1. Dy15AsO24 (space group P1): derived from HSE06, and from the study of self-trapping (r2SCAN, with the carrier's self-interaction removed), with any spin-orbit correction (remark: 4f levels left out) theoretical conduction band minimum relative to the small hole polaron level, with any spin-orbit correction to E_g 2.40 eV